Computed values

aluminum monophosphide (space group F-43m), substitutional In on the Al site at the (111) intrinsic stacking fault, charge 0 / HSE06 on r2SCAN geometries (VASP) (remark: not checked against measurements) / segregation energy at the site closest to the fault plane (negative = bound): -0.013 eV / ΔE_seg (most favorable site near the fault, negative = segregation favored): -0.017 eV
the reaction cyclo[CCHCHCHCH]* → cyclo[CCCHCHCH]* + H* on Mo/Si-terminated tetragonal MoSi2(110) / harmonic transition-state theory on rev-vdW-DF2 (remark: this method missed its lab check on barriers) / log10 k_fwd (s⁻¹) at 200 °C: 9.8 / log10 k_fwd (s⁻¹) at 300 °C: 10.5 / log10 k_fwd (s⁻¹) at 400 °C: 11.1 / log10 of the site-normalized backward rate constant in s⁻¹ at unit coverages, 300 °C: 4.1
wurtzite AlN with B on 12.5% of the cation sites and Y on 12.5% of the cation sites, stress-free, one quasi-random Al36B6Y6N48 cell / r2SCAN+rVV10 / average Z*_Born(N) for directions perpendicular to c: -2.64 e / mean Z*∥(N), parallel to c: -2.77 e
reaction SiC* → C* + Si* on Si-terminated CoSi2(111) / rev-vdW-DF2 (remark: not checked against measurements; the surface itself rearranges) / ΔE_rxn (species adsorbed separately): 0.48 eV
K4P3 (space group Cmcm), r2SCAN structure, axes a < b < c / DFT-r2SCAN (remark: without dispersion, so weakly bound layers or chains may lie too far apart) / ⟨vF⟩: 2.92 ×10⁵ m/s
gaseous AlCl3(NH3) / PBE0-D3(BJ) / coordination bond length Al-Cl, central atom to ligand: 2.111 Å / coordination bond length Al-N, central atom to ligand: 1.994 Å / IAO charge on the central Al: 0.99 e / QTAIM atomic charge q(Al) at the central atom: 2.44 e
surface reaction CHC_ads → C2_ads + H_ads on single-crystal Co(0001) / RPBE//rev-vdW-DF2 / activation barrier relative to the adsorbed reactant: 1.31 eV
the aqueous cleavage of the Ga-O bond of Ga(OH)2(H2O)-OSi(OH)3 (a cluster model of a silicate of Ga) by HF2⁻, 3 further explicit waters, etchant at 1 mol/L, a path on which the metal first binds the new group / PBE0-D3(BJ)/SMD//B3LYP-D4 (remark: this method missed its lab check; the change with temperature is unreliable; the metal has fewer neighbors than in many solids, so may react far more easily than its film; the metal may hold too few waters; ωB97M-V's barriers on metals are below measured ones; forms with a further bridge, which can be much lower, were left out) / log10 of the Eyring rate constant per bond (s⁻¹) at 80 °C and 1 M etchant: 7.3
the gas-phase reaction MoCp(allyl)(CO)2 → MoCp(CO)2 + allyl / a collision-limit estimate on ωB97M-V//PBE0-D3(BJ) (remark: not checked against measurements; a ground state's spin is unsure) / log10 of the upper-bound first-order rate constant (s⁻¹) in the high-pressure limit at 200 °C: -16.1 / log10 of the upper-bound first-order rate constant (s⁻¹) in the high-pressure limit at 300 °C: -9.7 / log10 of the upper-bound first-order rate constant (s⁻¹) in the high-pressure limit at 400 °C: -5.2
polar orthorhombic (Pca21) ZrO2 with Ga on 6.25% of the cation sites and compensating vacancies on 1.56% of the O sites, (111) film at 0% biaxial strain, one quasi-random Zr30Ga2O63 cell, single domain, axis 1 the long one and 3 along the polarization as counted from fluorite / DFT (LDA) (remark: not checked against measurements) / effective d33 of a film clamped by its substrate, along the film normal: -2.06 pm/V
amorphous SiO2 with a surface F coverage of 4.1 nm⁻², etch step (*O)2SiF2 + COF2(g) → (*O)SiF3 + *OCOF (COF2 breaking the Si-O back bond), at the Si that starts bonded to F at 1.56, F at 1.58, O at 1.60 and O at 1.61 Å, whose 1.61 Å bond breaks, 1.45 nm² cell / r2SCAN+rVV10 (remark: one patch of a glass that a learned potential made; one site of one small amorphous model; the surface is metastable, as it has a lower form; charges from the smooth valence density) / partial charge (Bader) on the reacting oxygen at the transition state: -1.41 e / partial charge (Bader) on the reacting silicon at the transition state: 3.29 e / partial charge (Bader) on the reacting carbon at the transition state: 2.26 e / partial charge (Bader) on the reacting fluorine at the transition state: -0.69 e
OH-terminated amorphous HfO2 (6.7 OH nm⁻²), reaction [C6H5N]H* + Hf(NEtMe)4 → [C6H5N]Hf(NEtMe)3* + HNEtMe (Hf(NEtMe)4 = tetrakis(ethylmethylamido)hafnium) at a full inhibitor layer of aniline (bound by aniline + OH* → C6H6N* + H2O; 4.2 per nm²), less one molecule per cell,, 1.19 nm² cell, gas at 10 Pa / transition-state theory on ωB97M-V//r2SCAN+rVV10 (remark: not checked against measurements; crowded by its periodic images; one patch of a glass that a learned potential made; with estimated vibrations) / log10 of the site-normalised net rate (s⁻¹) at 150 °C, parallel reactions not considered: -4.5 / log10 of the site-normalised net rate (s⁻¹) at 250 °C, parallel reactions not considered: -4.3 / log10 of the site-normalised net rate (s⁻¹) at 350 °C, parallel reactions not considered: -4.2
F⁻ + TaF2Cl2 dissociation channel of isolated TaF3Cl2⁻ / ωB97M-V//ωB97X-D3(BJ) (remark: not checked against measurements) / reaction energy for dissociation at 0 K: 4.37 eV
Al-doped wurtzite Ga0.75Sc0.25N with Al on 8.33% of cation sites, stress-free, one quasi-random Ga32Sc12Al4N48 cell, lowest unconstrained path found for polarization reversal in 48 formula units / r2SCAN+rVV10 (remark: not checked against measurements) / ferroelectric switching energy barrier: 91.8 meV per formula unit
hydroxylated wurtzite ZnO(0001) slab carrying 5.6 bridging OH groups per square nanometer, band of the rock of CH3 bonded to Si (mixed with the antisymmetric Si-C stretch of CH3 bonded to Si; the 2nd highest in wavenumber of 3 such; 2 modes per cell) at the reacting site after the step O-H* + SiMe3(NMe2) → O-SiMe3* + HNMe2, 1.1 nm² cell / DFT-PBEsol (remark: such values missed their lab check in r2SCAN+rVV10; the slab has an unscreened polarization field; the product may have lower forms) / intensity-weighted band center in the harmonic approximation: 716 cm⁻¹
InGaZnO4 quenched into the amorphous state at 3 K ps⁻¹, Ga atom (bonded to 4 O; 3.78 Å from the defect) at interstitial H (charge -1; as a hydroxyl; nearest metals Ga at 2.3 Å, Ga at 2.5 Å, In at 2.7 Å, In at 2.9 Å and Ga at 2.9 Å) / LAK on r2SCAN geometries (remark: such values missed their lab check; a learned potential made the glass; it may ionize in a larger cell; metals trap two of the electrons, and in HSE06 such forms are almost never as stable as charge +1; includes a lasting rearrangement of the glass) / ⁷¹Ga C_Q: 22.7 MHz